{"formula": "bare InAs (110) substrate", "case": "N atom (in C6H18HfN3; bonded to 2 C and Hf; one of 3 alike) of the adsorbed product of the step Hf(NMe2)4 → Hf(NMe2)3* + NMe2*, θ = 0.64 nm⁻²", "xc": "PBEsol ΔSCF on r2SCAN+rVV10 geometries", "remark": "not checked against measurements; the product may have lower forms", "N 1s binding energy minus that of N bonded to 2 C and one Hf in Hf(NMe2)4 gas [eV]": -0.16}
{"formula": "amorphous Ga-Zn oxide (Ga:Zn = 1:2)", "case": "O atom (bonded to 4 Zn; 2.48 Å from the defect) at an O vacancy (charge +2; the missing O was bonded to 4 Zn; nearest metals Zn at 1.9 Å, Zn at 2.1 Å, Zn at 2.4 Å, Zn at 3.0 Å and Zn at 3.3 Å)", "xc": "r2SCAN", "remark": "such values missed their lab check; a learned potential made the glass", "oxygen-17 quadrupolar coupling C_Q [MHz]": -1.70, "ηQ": 0.58}
{"formula": "hydroxylated monoclinic HfO2(-111), with 2.3 terminal OH and 2.3 bridging OH per nm²", "case": "reaction O-H* + GeF4 → O-GeF3* + HF (first ligand exchange), 1.31 nm² cell", "xc": "transition-state theory on HSE06-D3(BJ)//r2SCAN+rVV10", "remark": "r2SCAN+rVV10 missed its lab check on barriers; other bonds change too", "log10(k/s⁻¹) from the adsorbed state at 100 °C": -1.2, "log10(k/s⁻¹) from the adsorbed state at 200 °C": 1.6, "log10(k/s⁻¹) from the adsorbed state at 300 °C": 3.4, "log10(k/s⁻¹) from the adsorbed state at 400 °C": 4.7}
{"formula": "mixed OH- and H-terminated Si(100)-(2×1), one of each on every dimer, OH all on one side of the dimer row", "case": "reaction O-H* + O-Si(SiCl3)Cl2* → (O)2Si(SiCl3)Cl* + HCl (later ligand exchange; following O-H* + Si2Cl6 → O-Si(SiCl3)Cl2* + HCl; the grafted Si is bonded to one O of the surface; SiCl3 = trichlorosilyl), 1.18 nm² slab cell", "xc": "ωB97M-V//r2SCAN+rVV10", "remark": "r2SCAN+rVV10 missed its lab check on barriers; may be largely strain", "E_act, greatest rise from an energy minimum to a first-order saddle point [eV]": 1.06, "reverse barrier (largest rise from a minimum to a saddle) [eV]": 0.39}
{"formula": "SiC (silicon carbide)", "sg": "P6₃mc, hexagonal", "case": "interstitial O at the core of the basal 30° Shockley partial dislocation with C core atoms, 4H polytype, Burgers vector 1/3⟨1-100⟩, line along ⟨11-20⟩, glide plane (0001), core structure: glide set, with its core atoms paired along the line, one defect per 12.3 Å of line", "xc": "r2SCAN", "shortest interatomic distance from O in the bulk crystal (charge state 0) [Å]": 1.41, "net charge on the oxygen atom from Löwdin population analysis, for the bulk defect with total charge 0 [e]": -0.57, "ΔV_rel (bulk, q = 0) [Å^3]": 10.0}
{"formula": "wurtzite aluminum nitride", "case": "Sc-for-Al substitution paired with a Zr-for-Al substitution, charge 0, spin 1/2, about C1 symmetry, nucleus: Al with 4 N at 1.88 to 1.89 Å, 5.31 Å from the atom with the most spin", "xc": "HSE06", "²⁷Al quadrupolar coupling constant [MHz]": 1.63, "quadrupolar asymmetry parameter ηQ": 0.52, "net unpaired spin inside the atomic Voronoi polyhedron [electrons]": 0.004, "l = 0 projected spin population in the atom's PAW sphere [electrons]": 0.002, "p contribution to the site's PAW-sphere spin magnetisation [electrons]": 0.001}
{"formula": "amorphous Ga-Zn oxide (Ga:Zn = 1:5)", "case": "Zn atom (bonded to 4 O at 1.90 to 2.06 Å), defect-free, quenched sample 3", "xc": "LAK on r2SCAN geometries", "remark": "such values missed their lab check; a learned potential made the glass", "⁶⁷Zn quadrupolar coupling constant C_Q [MHz]": -18.7}
{"formula": "a-In–Ga–Zn–O with cation ratio In:Ga:Zn = 3:1:1", "case": "In atom (bonded to 5 O; to 6 O without the defect; 2.27 Å from the defect) at an O vacancy (charge +2; the missing O was bonded to 2 In and 1 Ga; nearest metals Ga at 2.1 Å, In at 2.2 Å, In at 2.3 Å, In at 3.1 Å and Zn at 3.4 Å)", "xc": "LAK on r2SCAN geometries", "remark": "such values missed their lab check, which had only other elements; a learned potential made the glass", "¹¹⁵In NMR quadrupolar coupling parameter C_Q [MHz]": -193}
{"formula": "3C-gallium phosphide", "case": "Cd-for-Ga substitution paired with a Zn-for-Ga substitution, most stable configuration of each charge state", "xc": "HSE06", "remark": "the pair may not be bound; not checked against measurements", "ΔEf (q = -2, EF = E_VBM) at a hydrostatic volume change ΔV/V0 = -1.5% [meV]": 77, "ΔEf (q = -2, EF = E_VBM) at a hydrostatic volume change ΔV/V0 = +1.5% [meV]": -77, "E_f(ε) − E_f(0) for charge state q = -2 with EF at the VBM, biaxial strain ε = -2% in the (001) plane, most favorable orientation [meV]": -68, "E_f(ε) − E_f(0) for charge state q = -2 with EF at the VBM, biaxial strain ε = +2% in the (001) plane, most favorable orientation [meV]": -407, "E_form(ε = -1%) − E_form(ε = 0), uniaxial σ ∥ [110], q = -2, EF = EV, lowest-energy orientation [meV]": -97, "E_form(ε = +1%) − E_form(ε = 0), uniaxial σ ∥ [110], q = -2, EF = EV, lowest-energy orientation [meV]": -99}
{"formula": "monolayer MoSe₂ with an adsorbed Mn_4 cluster", "case": "lowest-energy geometry found, no chemical reaction with the support", "xc": "PBEsol", "remark": "the same calculation in r2SCAN+rVV10 missed its lab check; rests on an intact structure that is metastable against reacting with the surface", "E_(N−1) + E1 − EN (adsorbed clusters and isolated adatom) [eV]": 1.50, "E_frag (2 + 2 atoms, fragments adsorbed) [eV]": 2.39}
{"formula": "bare monoclinic ZrO2(-111)", "case": "Cl atom (in Cl3Ti; bonded to Ti, and to Zr of the surface) of the adsorbed product of the step TiCl3* → TiCl2* + Cl* (earlier: TiCl4 dissociates at its bond to Cl), coverage 0.75 per nm²", "xc": "PBEsol ΔSCF on r2SCAN+rVV10 geometries", "remark": "its lab check passed, but had no case like this; the product may have lower forms", "Cl 2p3/2 core-level binding energy (CLBE, from the surface's pre-adsorption vacuum level, aligned to one measured peak) [eV]": 204.34}
{"formula": "c-boron arsenide", "case": "B vacancy paired with a H interstitial, charge 0, C3v symmetry, local vibrational mode: the highest of 2, mainly a stretch of As-H", "xc": "RPBE at r2SCAN's lattice", "harmonic mode frequency ω (64-site supercell, Brillouin zone sampled at one point) [cm^-1]": 2026}
{"formula": "pristine InP(110)", "case": "reaction Bi(CH3)3(g) → Bi(CH3)2* + CH3* (dissociative adsorption; Bi(CH3)2 goes to the P atom and CH3 to the In atom) at two bonded surface atoms (bare In and bare P), periodic cell with a 1.47 nm² cross section", "xc": "transition-state theory on r2SCAN+rVV10", "remark": "this method missed its lab check on barriers", "base-10 logarithm of the forward reaction rate (s⁻¹ per vacant site) for the gaseous reactant at 1 Torr and 400 °C": -2.7, "base-10 logarithm of the forward reaction rate (s⁻¹ per vacant site) for the gaseous reactant at 1 Torr and 550 °C": -2.0, "base-10 logarithm of the forward reaction rate (s⁻¹ per vacant site) for the gaseous reactant at 1 Torr and 700 °C": -1.5, "log10(k/s⁻¹) from the adsorbed state at 400 °C": 2.5, "log10(k/s⁻¹) from the adsorbed state at 550 °C": 4.3, "log10(k/s⁻¹) from the adsorbed state at 700 °C": 5.5}
{"formula": "perovskite SrTiO₃:Ba (4 Ba_Sr per 8 f.u.)", "case": "one quasi-random cell, (111) film clamped to the lattice of SrRuO3, space group Cc, pseudocubic axes a ≤ b ≤ c", "xc": "LDA", "remark": "the same calculation in PBEsol on the r2SCAN+rVV10 structure missed its lab check; for one orientation of the dopants", "ε∞,aa": 6.44, "high-frequency dielectric constant along b": 6.44, "ε∞ along c": 6.43}
{"formula": "a-In–Ga–Zn–O with cation ratio In:Ga:Zn = 1:1:2", "case": "O atom (bonded to 1 In, 1 Ga and 1 Zn; 2.68 Å from the defect) at interstitial H (charge -1; as a hydroxyl; nearest metals Zn at 2.4 Å, Zn at 2.5 Å, Zn at 2.6 Å, Zn at 2.7 Å and In at 2.8 Å)", "xc": "LAK on r2SCAN geometries", "remark": "such values missed their lab check; a learned potential made the glass; it may ionize in a larger cell; metals trap two of the electrons, and in HSE06 such forms are almost never as stable as charge +1", "oxygen-17 quadrupolar coupling C_Q [MHz]": -4.91}
{"formula": "layered hexagonal (held flat) AlN with Sr on 12.5% of the cation sites and Zr on 12.5% of the cation sites", "case": "stress-free, one quasi-random Al36Sr6Zr6N48 cell", "xc": "r2SCAN+rVV10", "average Bader charge per Al atom [e]": 2.50, "average Bader charge per Zr atom [e]": 2.31, "average Bader charge per Sr atom [e]": 1.40, "average Bader charge per N atom [e]": -2.34}
{"formula": "SiO₂ on the polar planes of SiC (4H polytype)", "case": "Si atom (bonded to 2 O at 1.59 to 1.92 Å and 2 C at 1.86 to 1.87 Å; 1.9 Å from the defect's centre; 0.6 Å into the 4H-SiC from the interface at the Si face (0001) of 4H-SiC) at a C vacancy (charge +2; 1.3 Å into the 4H-SiC from the interface at the Si face (0001) of 4H-SiC) in a stack", "xc": "PBEsol ΔSCF on HSE06 geometries", "remark": "atoms' shifts narrowly missed their lab check; one small model of the interface; atoms move off their sites; the frozen core made Si's shifts 12% too large in test molecules", "Si 2p core-level shift (CLS) referenced to the same atom in the defect-free cell [eV]": 1.85, "contribution of initial-state effects to the silicon 2p XPS shift compared with the same atom without the defect [eV]": 1.83, "final-state contribution to the Si 2p core-level shift relative to the same atom without the defect [eV]": 0.02}
{"formula": "GaF3(01-12) at its sixfold site", "case": "reaction Ga(C2H5)* + F* + Zn(C2H5)2(g) → Ga(C2H5)2* + ZnF(C2H5)(g) at a top Ga atom (originally bonded to 6 F), 2.01 nm² cell", "xc": "RPBE//r2SCAN+rVV10", "remark": "not checked against measurements; a state may be metastable", "ΔE_uptake of the ligand [eV]": 0.12}
{"formula": "TiB₂ (titanium diboride)", "sg": "P6/mmm, hexagonal", "case": "cleavage fracture on (10-10) planes, AlB₂-type, cleaved between atomic layers 0.87 Å apart to give B- and Ti-terminated surfaces", "xc": "r2SCAN", "bonds cut per unit area of the cleavage plane [per nm²]": 71.8, "longitudinal elastic constant normal to the plane [GPa]": 677}
{"formula": "sphalerite zinc selenide", "case": "Cl-for-Se substitution paired with a Li-for-Zn substitution, charge 0, C3v symmetry, local vibrational mode: the 2nd highest of 2", "xc": "r2SCAN", "fraction of the mode's kinetic energy localized on the defect's Li atom": 0.90, "squared amplitude of the normalized mass-weighted eigenvector on a Cl atom 2.45 Å from the defect Li": 0.03, "tilt of the defect Li atom's oscillation direction away from ⟨111⟩ [degrees]": 0}
{"formula": "diamond-cubic Ge", "sg": "Fd-3m", "case": "Co on Ge's site, at the measured lattice, charge 0, spin 1/2, about C3v symmetry, nucleus: Ge with 4 Ge at 2.44 to 2.45 Å, 4.01 Å from the atom with the most spin, mean of 3 alike", "xc": "DD-PBE0 on HSE06 geometries", "remark": "may be spin-contaminated", "net unpaired spin inside the atomic Voronoi polyhedron [electrons]": 0.014}
{"formula": "Ni at the Ir(111)/α-quartz SiO₂(0001) coincidence interface with O-terminated SiO₂", "case": "0.83 nm² of interface per solute atom, surface cell ratio 13:4, relative rotation 13.9°, residual SiO₂ strain -0.4% / -0.4%", "xc": "RPBE", "remark": "the same calculation in r2SCAN missed its lab check; an idealized interface, with no sites tried inside the SiO2; the partner has distorted; may depend strongly on the coverage; the fracture surfaces are metastable; the bare oxygen-rich face may have a lower form", "change in Griffith work of interfacial separation per solute atom (Rice-Wang, negative if embrittling), solute on the iridium fracture surface [eV]": 0.55}
{"formula": "ordered Mg₀.₅Zn₀.₅O", "sg": "Pmc2₁, orthorhombic", "case": "Ba-for-Mg substitution, chemically ordered alloy", "xc": "DD-RSH-CAM", "remark": "the host's gap may be too wide", "(2+/+) double donor level above the valence band [eV]": 0.31, "(2+/+) double donor level below the conduction band [eV]": 5.42, "(+/0) donor level above the valence band [eV]": 1.73, "(+/0) donor level below the conduction band [eV]": 4.01}
{"formula": "non-crystalline Ga-Zn oxide of metal composition Ga:Zn = 2:1", "case": "O atom (bonded to 1 Ga and 2 Zn; 2.46 Å from the defect) at an O vacancy holding two H (charge +2; as one H on metal and a hydroxyl; the missing O was bonded to 2 Ga and 1 Zn; nearest metals Ga at 1.8 Å, Ga at 1.9 Å, Zn at 3.2 Å, Ga at 3.4 Å and Ga at 3.5 Å)", "xc": "HSE06 on r2SCAN geometries", "remark": "such values missed their lab check; a learned potential made the glass", "oxygen-17 quadrupolar coupling C_Q [MHz]": 4.85}
{"formula": "PH₃ adsorbed on the Si-terminated (10-11) surface of hexagonal MoSi₂", "xc": "rev-vdW-DF2", "ΔZPE_ads [eV]": 0.11, "net Bader charge of the adsorbate [e]": -0.01, "ΔWF on adsorption, 1.07 nm² per adsorbate [eV]": -0.43, "highest-frequency harmonic mode of the adsorbate [cm^-1]": 2322}
{"formula": "a-In–Ga–Zn–O with cation ratio In:Ga:Zn = 2:1:2", "case": "Zn atom (with a share of the trapped electrons; neighbours O at 1.94, 2.04 and 2.06 Å; nearest metal Zn at 2.44 Å; 4.71 Å from the defect) at interstitial H (charge -1; as a hydroxyl; nearest metals Zn at 2.6 Å, In at 2.6 Å, In at 2.9 Å, In at 2.9 Å and In at 3.0 Å)", "xc": "r2SCAN ΔSCF", "remark": "not checked against measurements; a learned potential made the glass; it may ionize in a larger cell; metals trap two of the electrons, and in HSE06 such forms are almost never as stable as charge +1; without the cell's charged background, about 0.2 eV higher per unit of positive charge", "Zn 2p binding energy relative to the average for zinc in the defect-free film [eV]": -0.52}
{"formula": "amorphous Al₂O₃ with 7.2 F/nm²", "case": "ligand transfer F* + Zn(CH3)2 → CH3* + ZnF(CH3), which hands CH3 to a top Al atom (originally bonded to 2 O and 2 F), lateral cell area of 1.11 nm²", "xc": "HSE06-D3(BJ)//r2SCAN+rVV10", "remark": "r2SCAN+rVV10 missed its lab check on barriers; a more strongly bound state lies off this path; one patch of a glass that a learned potential made; the surface is metastable, as it has a lower form", "effective barrier including desorption, defined as the largest rise from any state to a later state [eV]": 1.73}
{"formula": "a-In–Ga–Zn–O with cation ratio In:Ga:Zn = 1:3:6", "case": "Zn atom (bonded to 4 O; 3.40 Å from the defect) at interstitial H (charge -1; as a hydroxyl; nearest metals Zn at 2.5 Å, Zn at 2.6 Å, In at 2.7 Å, In at 2.8 Å and In at 3.1 Å)", "xc": "HSE06 on r2SCAN geometries", "remark": "such values missed their lab check; a learned potential made the glass; metals trap two of the electrons, and in HSE06 such forms are almost never as stable as charge +1", "⁶⁷Zn quadrupolar coupling constant C_Q [MHz]": -17.7}
{"formula": "a-In–Ga–Zn–O with cation ratio In:Ga:Zn = 1:2:1", "case": "Ga atom (bonded to 4 O; 3.87 Å from the defect) at interstitial H (charge -1; as H on metal; nearest metals Ga at 1.6 Å, Zn at 2.1 Å, In at 2.8 Å, Zn at 3.0 Å and Zn at 3.2 Å)", "xc": "LAK on r2SCAN geometries", "remark": "such values missed their lab check; a learned potential made the glass; usually not the lowest form at this charge", "NQCC C_Q for Ga-71 [MHz]": 20.2}
{"formula": "Co diffusion along the Σ5 (310)[001] symmetric tilt grain boundary in fcc Cu", "xc": "PBEsol", "remark": "the same calculation in r2SCAN missed its lab check", "segregation energy referenced to the solute's lowest-energy site in bulk Cu (negative values favor segregation) [eV]": -0.01}
{"formula": "a-In–Ga–Zn–O with cation ratio In:Ga:Zn = 10:1:1", "case": "nearest metal to an H on metal at interstitial H (charge -1)", "xc": "LAK ΔSCF on r2SCAN geometries", "remark": "not checked against measurements; a learned potential made the glass; without the cell's charged background, about 0.2 eV higher per unit of positive charge; some sites aren't minima in HSE06; some sites include a lasting rearrangement of the glass; most sites probably have a lower form", "mean shift in In 3d core-electron binding energy (ΔCEBE) across 24 sites where the atom is indium, measured from that element's average in the defect-free film [eV]": -0.11, "minimum In 3d core-level binding-energy shift over 24 In sites (relative to the In mean in the defect-free film) [eV]": -0.62, "In 3d BE shift vs. the defect-free film's In mean (highest of 24 sites occupied by In) [eV]": 0.33, "average In 3d binding energy of the 10 sites bonded to 4 O and 1 H minus the average for In in the defect-free film [eV]": 0.04, "average In 3d binding energy of the 14 sites bonded to 5 O and 1 H minus the average for In in the defect-free film [eV]": -0.21}
{"formula": "non-crystalline Ga₂O₃", "case": "Ga atom (bonded to 4 O at 1.82 to 1.85 Å), undefected host, quenched structure no. 8", "xc": "LAK on r2SCAN geometries", "remark": "such values missed their lab check; a learned potential made the glass", "NQCC C_Q for Ga-71 [MHz]": -12.1}